DFT results

| Compound | Space group | System | Method | Mean density of states in a window of roughly ±0.4 eV centred on EF [states/eV per atom] |
|---|---|---|---|---|
| AlHf3C2 MAX phase | - | neutral hafnium vacancy (VHf) (6-fold site), simulation box of 36 atoms | v2-sregTM | 0.279 |
| AlAg2Ca5 | Fmmm | germanium-on-aluminum substitution (GeAl), 1 out of 4 | r²SCAN | 0.630 |